Simulation summary

- bare (10-10) surface of wurtzite ZnO, reaction ZnCl2(CO)* + 2 H* (on O) → Zn vacancy holding 2 H + ZnCl2(CO)(g) at a top Zn atom (originally bonded to 3 O), 1.34 nm² cell: ωB97M-V//r2SCAN+rVV10 (remark: not checked against measurements; a state may be metastable) energy cost of releasing the etch product from the surface into the gas phase 3.13 eV
- (0001) surface of LaF3, reaction LaBr* + 2 F* → La vacancy + LaF2Br(g) at a top La atom (originally bonded to 9 F), 1.33 nm² cell: RPBE//r2SCAN+rVV10 (remark: not checked against measurements) energy cost of releasing the etch product from the surface into the gas phase 2.98 eV
- GaF3(01-12) + 1 GaF3 unit, reaction Ga(acac)2* + F* → GaF(acac)2(g) at the added Ga atom (originally bonded to 6 F), 2.01 nm² cell: ωB97M-V//r2SCAN+rVV10 (remark: not checked against measurements; a state may be metastable) energy cost of releasing the etch product from the surface into the gas phase 3.48 eV
- a-AlF3, reaction Al(CH3)* + 2 F* → Al vacancy + AlF2(CH3)(g) at a top Al atom (originally bonded to 5 F), 1.39 nm² cell: ωB97M-V//r2SCAN+rVV10 (remark: not checked against measurements; one site of one small amorphous model) energy cost of releasing the etch product from the surface into the gas phase 4.03 eV
- (10-14) surface of MgCl2, reaction Mg(NMe2)2* → Mg vacancy + Mg(NMe2)2(g) at a top Mg atom (originally bonded to 5 Cl), 1.56 nm² cell: rev-vdW-DF2//r2SCAN+rVV10 (remark: not checked against measurements) energy cost of releasing the etch product from the surface into the gas phase 3.91 eV
- pristine amorphous Al2O3 surface, reaction Al(acac)3* + 3 H* (on O) → Al vacancy holding 3 H + Al(acac)3(g) at a top Al atom (originally bonded to 3 O), 1.11 nm² cell: r2SCAN+rVV10 (remark: not checked against measurements; crowded by its periodic images; one patch of a glass that a learned potential made) energy cost of releasing the etch product from the surface into the gas phase 2.48 eV
- Cl-terminated (-111) surface of monoclinic HfO2 with 9.2 Cl atoms per nm², reaction Hf(OiPr)* + 3 Cl* → Hf vacancy + HfCl3(OiPr)(g) at a top Hf atom (originally bonded to 4 O and 3 Cl), 1.31 nm² cell: r2SCAN+rVV10 (remark: not checked against measurements; a state may be metastable; includes the strain of a crowded layer; may include a rearrangement of the surface) energy cost of releasing the etch product from the surface into the gas phase 1.90 eV
- a-AlOF, reaction Al(CH3)3* → Al vacancy + Al(CH3)3(g) at a top Al atom (originally bonded to 4 F and 2 O), in a rebuilt form of the surface, 1.39 nm² cell: HSE06-D3(BJ)//r2SCAN+rVV10 (remark: not checked against measurements; a state may be metastable; one site of one small amorphous model) energy cost of releasing the etch product from the surface into the gas phase 2.33 eV
- (100) surface of LiF, reaction Li(Me2amd)* → Li vacancy + Li(Me2amd)(g) (Me2amd = N,N'-dimethylacetamidinate) at a top Li atom (originally bonded to 5 F), 1.18 nm² cell: rev-vdW-DF2//r2SCAN+rVV10 (remark: not checked against measurements) energy cost of releasing the etch product from the surface into the gas phase 2.14 eV
- NiCl2(10-14) + 1 NiCl2 unit, reaction Ni(NH3)* + 2 Cl* → NiCl2(NH3)(g) at the added Ni atom (originally bonded to 4 Cl), 1.44 nm² cell: RPBE//r2SCAN+rVV10 (remark: not checked against measurements) energy cost of releasing the etch product from the surface into the gas phase 0.35 eV
- (0001) surface of cobalt with one adatom, reaction Co(acac)* → Co(acac)(g) at the added Co atom (originally bonded to 3 Co), 1.31 nm² cell: r2SCAN+rVV10 (remark: not checked against measurements; a state may be metastable) energy cost of releasing the etch product from the surface into the gas phase 3.97 eV
- pristine rutile TiO2(110), reaction Ti(CF3COO)4* + 4 H* (on O) → Ti vacancy holding 4 H + Ti(CF3COO)4(g) at a top Ti atom (originally bonded to 5 O), 1.15 nm² cell: rev-vdW-DF2//r2SCAN+rVV10 (remark: not checked against measurements; a state may be metastable; crowded by its periodic images; sensitive to the slab's thickness) energy cost of releasing the etch product from the surface into the gas phase 3.52 eV
- amorphous HfF4, reaction HfCl2* + 2 F* → Hf vacancy + HfF2Cl2(g) at a top Hf atom (originally bonded to 6 F), 1.39 nm² cell: r2SCAN+rVV10 (remark: not checked against measurements; one site of one small amorphous model) energy cost of releasing the etch product from the surface into the gas phase 2.93 eV
- ScF3(100) at its fivefold site, reaction Sc(CO)2* + 3 F* → Sc vacancy + ScF3(CO)2(g) at a top Sc atom (originally bonded to 5 F), 1.62 nm² cell: r2SCAN+rVV10 (remark: not checked against measurements; a state may be metastable; the vacancy's form may be peculiar to r2SCAN+rVV10) energy cost of releasing the etch product from the surface into the gas phase 4.59 eV
- fluorinated β-Ga2O3(010), with 11.6 F per nm², reaction Ga(DME)* + 3 F* → Ga vacancy + GaF3(DME)(g) (DME = 1,2-dimethoxyethane) at a top Ga atom (originally bonded to 3 F and 2 O), 1.37 nm² cell: ωB97M-V//r2SCAN+rVV10 (remark: not checked against measurements; the surface is metastable, as it has a lower form) energy cost of releasing the etch product from the surface into the gas phase 5.59 eV
- CoCl2(10-14), reaction Co(PEt3)2* + 2 Cl* → Co vacancy + CoCl2(PEt3)2(g) at a top Co atom (originally bonded to 5 Cl), 1.49 nm² cell: r2SCAN+rVV10 (remark: not checked against measurements; another spin state is close in energy; crowded by its periodic images) energy cost of releasing the etch product from the surface into the gas phase 1.93 eV
- β-phase ZrF4(-111), reaction ZrCl* + 3 F* → Zr vacancy + ZrF3Cl(g) at a top Zr atom (originally bonded to 6 F), 1.80 nm² cell: HSE06-D3(BJ)//r2SCAN+rVV10 (remark: not checked against measurements) energy cost of releasing the etch product from the surface into the gas phase 2.37 eV
- (100) surface of HfF4, reaction HfBr2* + 2 F* → Hf vacancy + HfF2Br2(g) at a top Hf atom (originally bonded to 6 F), 1.52 nm² cell: rev-vdW-DF2//r2SCAN+rVV10 (remark: not checked against measurements; a state may be metastable) energy cost of releasing the etch product from the surface into the gas phase 2.39 eV
- bare bixbyite In2O3(111), reaction InCl3(en)* + 3 H* (on O) → In vacancy holding 3 H + InCl3(en)(g) (en = ethylenediamine) at a top In atom (originally bonded to 5 O), 1.78 nm² cell: ωB97M-V//r2SCAN+rVV10 (remark: not checked against measurements; a state may be metastable; the last uptake includes an O atom's return to its site) energy cost of releasing the etch product from the surface into the gas phase 3.70 eV
- (111) surface of CdF2, reaction Cd(CH3)2* → Cd vacancy + Cd(CH3)2(g) at a top Cd atom (originally bonded to 7 F), 1.50 nm² cell: r2SCAN+rVV10 (remark: not checked against measurements; a state may be metastable) energy cost of releasing the etch product from the surface into the gas phase 1.16 eV
- (110) surface of NiF2, reaction Ni(acac)* + F* → Ni vacancy + NiF(acac)(g) at a top Ni atom (originally bonded to 5 F), 1.20 nm² cell: r2SCAN+rVV10 (remark: not checked against measurements) energy cost of releasing the etch product from the surface into the gas phase 5.52 eV
- ZnF2(110), reaction Zn(acac)* + F* → Zn vacancy + ZnF(acac)(g) at a top Zn atom (originally bonded to 5 F), 1.65 nm² cell: rev-vdW-DF2//r2SCAN+rVV10 (remark: not checked against measurements) energy cost of releasing the etch product from the surface into the gas phase 2.96 eV
- (01-12) surface of InF3, reaction InH2* + F* → In vacancy + InH2F(g) at a top In atom (originally bonded to 6 F), 1.17 nm² cell: rev-vdW-DF2//r2SCAN+rVV10 (remark: not checked against measurements; a state may be metastable) energy cost of releasing the etch product from the surface into the gas phase 2.99 eV
- fluorinated monoclinic HfO2(-111), with 18.3 F per nm², reaction Hf(OCH3)2* + 2 F* → Hf vacancy + HfF2(OCH3)2(g) at a top Hf atom (originally bonded to already come out onto the surface, 6.3 Å from its site, and has 6 F), in a rebuilt form of the surface, 1.31 nm² cell: rev-vdW-DF2//r2SCAN+rVV10 (remark: not checked against measurements; includes a rearrangement of the surface; the surface has many rebuilt forms, and lower ones may exist; the surface is metastable, as it has a lower form) energy cost of releasing the etch product from the surface into the gas phase 2.55 eV